When cadmium sulfide (0001) contacted by iridium is calculated with r2SCAN with HSE06 band edges (remark: this method failed a lab check: a barrier's change between two contacts on one III–V crystal; this method failed a lab check: a barrier's change between two nitrides or other such compounds on Si or Ge), the n-type Schottky barrier is -0.62 eV and the p-type Schottky barrier is 2.78 eV.
We ran r2SCAN on the gallium nitride/a-B0.7Hf0.3ON0.43 interface (remark: a learned potential made the glass) and found that its volumetric mass density of the gate dielectric is 4.388 g/cm^3 and its relative permittivity of the insulating film at optical frequencies is 3.113.
We ran r2SCAN+rVV10 on the interface between tin(100) and hafnium germanate (112) (remark: this method failed a lab check: a work of adhesion's change between two substrates) and found that its ideal work of separation (W_sep) is 1.10 J m-2, its adhesion energy W_ad (capped at twice the metal's surface energy) is 1.10 J m-2 and its equilibrium wetting angle θ_eq is 31 degrees.
We ran r2SCAN+rVV10 with HSE06 band edges on a lanthanum lutetium oxide (100)/silver bromide (110) stack and found that its hole barrier from LaLuO3 into AgBr is -0.92 eV and its electron barrier from AgBr into LaLuO3 is 3.69 eV.
When samarium(0001) with a pentatitanium trisilicide (0001) overlayer is calculated with r2SCAN+rVV10, the separation work is 2.84 J m-2, the closest atomic contact across the interface is 2.84 angstrom and the interfacial contact potential is 1.05 eV.
When a cubic zinc sulfide (110)/Ca3PN(110) stack is calculated with r2SCAN+rVV10 with HSE06 band edges, the hole barrier from ZnS into Ca3PN is -1.53 eV and the electron barrier from Ca3PN into ZnS is 0.26 eV.
We ran r2SCAN with HSE06 band edges on the a-SiO2–Zr3Hf interface (remark: a learned potential made the glass; doubtful) and found that its p-type Schottky barrier is 5.471 eV.
When ZnS0.25Se0.0625Te0.6875/Hg0.6875Cd0.3125S on InP(110) is calculated with HSE06 + spin-orbit coupling, the electron barrier from ZnS0.25Se0.0625Te0.6875 into Hg0.6875Cd0.3125S is -1.503 eV, the hole barrier from ZnS0.25Se0.0625Te0.6875 into Hg0.6875Cd0.3125S is 0.493 eV, the calculated E_g(ZnS0.25Se0.0625Te0.6875) is 1.823 eV and the calculated E_g(Hg0.6875Cd0.3125S) is 0.813 eV.
We ran HSE06 on a gallium arsenide (100)/zinc germanium arsenide (100) stack, lattice match 2 (remark: not checked against measurements) and found that its hole barrier from GaAs into ZnGeAs2 is -0.10 eV and its electron barrier from ZnGeAs2 into GaAs is 0.19 eV.
When Os on Ga2AsP(110) is calculated with r2SCAN, the γ_int is 1.75 J m-2.
When the 4H-SiC/a-SrTiO3 interface is calculated with r2SCAN (remark: a learned potential made the glass), the volumetric mass density of the gate dielectric is 3.831 g/cm^3 and the relative permittivity of the insulating film at optical frequencies is 3.481.
When indium phosphide/In0.4375Al0.5625As (substrate: InP(001)) is calculated with HSE06 + spin-orbit coupling, the electron barrier from InP into In0.4375Al0.5625As is 0.310 eV, the hole barrier from InP into In0.4375Al0.5625As is -0.167 eV, the calculated E_g(InP) is 1.384 eV and the calculated E_g(In0.4375Al0.5625As) is 1.528 eV.
We ran r2SCAN on Ru2Si on Ge(110) and found that its γ_int is 0.43 J m-2.
We ran r2SCAN+rVV10 on Re(0001) on B-ended Ta2B(001) (CuAl2 structure) and found that its ideal work of separation (W_sep) is 5.51 J m-2, its adhesion energy W_ad (capped at twice the metal's surface energy) is 5.51 J m-2, its equilibrium wetting angle θ_eq is 44 degrees and its separation between the metal and substrate slabs is 1.57 angstrom.
When silicon(100) contacted by Sc3Si5, with N segregation is calculated with r2SCAN with HSE06 band edges (remark: this method failed its lab check), the n-type Schottky barrier is 0.09 eV and the p-type Schottky barrier is 1.03 eV.
We ran r2SCAN+rVV10 with HSE06 band edges on a Bi2Se3O10(11-1)/titanium dioxide (100) [P42/mnm] stack and found that its hole barrier from Bi2Se3O10 into TiO2 is 0.30 eV.
We ran r2SCAN with hybrid band edges on the indium phosphide/a-B0.6Al0.4O1.5 interface (remark: a learned potential made the glass; this method failed its lab check) and found that its conduction band offset (B0.6Al0.4O1.5 minus InP) is 4.409 eV and its valence band offset (barrier for holes from InP into B0.6Al0.4O1.5) is 3.082 eV.
We ran a dielectric-dependent hybrid + spin-orbit coupling on KNbO3/K0.5Ag0.5NbO3 on AgTaO3(001) and found that its hole barrier from KNbO3 into K0.5Ag0.5NbO3 is -0.405 eV, its calculated E_g(KNbO3) is 2.962 eV and its calculated E_g(K0.5Ag0.5NbO3) is 2.677 eV.
We ran r2SCAN on the a-HfSiO4–crystalline TaZrN2 interface, with 7 O/nm² at the interface (remark: a learned potential made the glass; this method failed its lab check) and found that its effective gate work function φ_m,eff is 4.620 eV.
When a palladium monotelluride (0001) contact on CaGe2O5(10-1) is calculated with r2SCAN+rVV10 with HSE06 band edges (remark: this method failed a lab check: a barrier's change between two metals on one substrate), the n-type Schottky barrier is 2.25 eV and the p-type Schottky barrier is 2.42 eV.
We ran r2SCAN+rVV10 on Fm-3m CoSi2(111) on Fm-3m Co2MnSi(111) and found that its separation work is 6.08 J m-2, its closest atomic contact across the interface is 2.31 angstrom and its interfacial contact potential is 1.18 eV.
When In0.3125Ga0.6875P/In0.0625Ga0.9375As (substrate: Al0.5625Ga0.4375As(001)) is calculated with HSE06 + spin-orbit coupling, the electron barrier from In0.3125Ga0.6875P into In0.0625Ga0.9375As is -0.345 eV, the hole barrier from In0.3125Ga0.6875P into In0.0625Ga0.9375As is -0.410 eV, the calculated E_g(In0.3125Ga0.6875P) is 1.939 eV and the calculated E_g(In0.0625Ga0.9375As) is 1.184 eV.
We ran HSE06 + spin-orbit coupling on GaAs/GaAs0.75P0.25 on GaAs(001) and found that its electron barrier from GaAs into GaAs0.75P0.25 is 0.135 eV, its hole barrier from GaAs into GaAs0.75P0.25 is 0.067 eV, its calculated E_g(GaAs) is 1.304 eV and its calculated E_g(GaAs0.75P0.25) is 1.506 eV.
When Ho on AlAs(110) is calculated with r2SCAN, the γ_int is -2.96 J m-2.